CdZnBe2Te4 (I-4), Sb on Te's site | r2SCAN+rVV10, against HSE06's band edges | acceptor ionization energy ΔE_A from the valence band edge: 0.72 eV | depth of the defect's deepest level from the nearer band edge: 0.72 eV | acceptor-related photoluminescence band maximum ħω_max: 1.82 eV | classical capture barrier: 3.29 eV
CaSnF6 (P-31c, trigonal), (10-10) face | HSE06, as a correction to r2SCAN+rVV10 | E_vac − E_VBM (HSE06): 11.27 eV | electron affinity (EA) from the HSE06 hybrid functional: 3.19 eV
SiTe3O8 (Ia-3, cubic) | DFT-HSE06 | calculated lowest direct bandgap: 4.85 eV | mass per unit volume: 5.67 g/cm^3 | E_hull (compound itself excluded from the hull): 119 meV/atom
BaCuSF (P4/nmm, tetragonal) | DFT-r2SCAN | magnetic moment per atom: 0.0 μB per atom
Co4AlN5 (I-4, tetragonal) | DFT-r2SCAN | mass per unit volume: 5.55 g/cm^3 | E_hull (compound itself excluded from the hull): 227 meV/atom | cohesive energy per atom: 4.75 eV/atom | density of states at the Fermi level: 0.47 per eV per atom
MoO2 (I4/m, tetragonal) | DFT-r2SCAN | flatness of the minimum-surface-energy crystal shape: 1 | elongation of the equilibrium crystal shape: 1.37 | formation energy of a 5 nm nanoparticle: -1.912 eV/atom
Sc6Ge7Br (Cmcm) | r2SCAN+rVV10 | incompressibility: 71 GPa
La2TiN3 (C2/c, monoclinic), (11-1) face | DFT-r2SCAN | work function Φ: 2.5 eV
ordered ScTe0.5S0.5 (R3m, rhombohedral) | r2SCAN+rVV10 | magnetic moment per atom: 0.0 μB per atom
Al3VO6 (R-3, rhombohedral), (11-1) face | r2SCAN+U | specific surface energy: 1.7 J/m2
YZrNbO6 (Pban, orthorhombic) | DFT-r2SCAN | magnetic moment per atom: 0.0 μB per atom
Ca3MgCdO5 (I4mm), Na on Ca's site | r2SCAN, against HSE06's band edges | acceptor transition level of the dopant relative to the valence-band maximum: 0.79 eV | depth of the defect's deepest level from the nearer band edge: 0.79 eV
Li4Sr4Sb3As (Pmc21, orthorhombic) | DFT-HSE06 | calculated E_gap: 1.4 eV
orthorhombic HfMo2O8 | DFT-r2SCAN | formation energy per atom: -2.5 eV/atom
SrBeF4 (P21/c, monoclinic), (111) face | DFT-r2SCAN | specific surface energy: 0.5 J/m2
BaLa3Ru7IrB8 (P-1, triclinic) | DFT-r2SCAN | E_surf for the lowest-energy termination of the most easily formed face: 0.40 J/m2 | electron work function for the energetically most favorable surface orientation and termination: 1.99 eV
Sr3SnS (Pnma), (121) surface | r2SCAN+rVV10 | specific surface energy: 0.7 J/m2
Sr5Ge3 (P4/ncc, tetragonal) | DFT-r2SCAN | magnetic moment per atom: 0.0 μB per atom
La32BTe23 (I-4), (001) surface | r2SCAN+rVV10 | specific surface energy: 1.0 J/m2
TlAg47S24 (P2/m, monoclinic), (11-1) face | DFT-r2SCAN (remark: perhaps lowered by a distortion) | specific surface energy: 0.4 J/m2
Sc3Al5O12 (Ia-3d), neutral Sc vacancy, Sc-rich | DFT-r2SCAN | formation enthalpy: 14.5 eV
Fe2Al2Ge (C2/m, monoclinic) | DFT-r2SCAN | formation energy per atom: -0.1 eV/atom
Zr3Ni (Pnma, orthorhombic), (121) face, spin-paired calculation | DFT-r2SCAN | work function Φ: 3.3 eV
CsSmS2 (R-3m) | DFT-r2SCAN | mean atomic volume: 30 A^3/atom